Within LAK on r2SCAN geometries, an In atom (neighbours O at 2.08, 2.12, 2.15 and 2.16 Å; nearest metal Zn at 3.12 Å; 2.91 Å from the defect) with the most spin in its sphere at an O vacancy holding one H (charge 0; as H on metal; the missing O was bonded to 3 In; nearest metals In at 2.0 Å, In at 2.2 Å, In at 2.3 Å, Zn at 3.1 Å and In at 3.1 Å) in amorphous InGaZnO4 (remark: not checked against measurements; a learned potential made the glass; the structure isn't a minimum in HSE06; it may ionize in a larger cell; the isotropic part lacks core polarization; this form is never the stable one in HSE06) is found to have a ¹¹⁵In isotropic hyperfine coupling constant of 2417 MHz, an A_min(¹¹⁵In) (hyperfine principal value of smallest magnitude) of 2342 MHz, a principal ¹¹⁵In hyperfine coupling constant of intermediate magnitude of 2345 MHz and a ¹¹⁵In A-tensor principal value (largest by absolute value) of 2563 MHz.